Calculated properties

Calculations on a Zn atom (neighbours O at 1.87, 1.89, 2.13 and 2.18 Å; nearest metal Zn at 2.85 Å; 2.38 Å from the defect) at an O vacancy (charge +2; the missing O was bonded to 1 In, 2 Ga and 1 Zn; nearest metals In at 2.2 Å, Zn at 2.4 Å, Ga at 2.5 Å, Ga at 2.8 Å and In at 3.1 Å) in amorphous InGaZnO4 (cooled at 3 K/ps) with r²SCAN (remark: such values missed their lab check; a learned potential made the glass; the sign means little, as η is near 1) yield a ⁶⁷Zn quadrupole coupling constant (C_Q) of -40.2 MHz and an electric field gradient asymmetry parameter of 0.90.